Simulation summary

At the r2SCAN+U level, FrMoF6 [Immm] shows an unsigned on-site spin magnetic moment (Mo, w/ SOC) of 0.53 μB and a net μ_spin (SOC) of 1.00 μB per formula unit. At the r2SCAN+U level, Ra2CrTaO6 [Fm-3m, cubic] shows an unsigned on-site spin magnetic moment (Cr, w/ SOC) of 2.49 μB. At the r2SCAN level, PuBrF [P4/nmm, tetragonal] shows an unsigned on-site spin magnetic moment (Pu, w/ SOC) of 5.03 μB. According to r2SCAN+rVV10, MnTeS [R-3m, rhombohedral] has an unsigned on-site spin magnetic moment (Mn, w/ SOC) of 3.31 μB and an unsigned on-site spin magnetic moment (Te, w/ SOC) of 0.20 μB.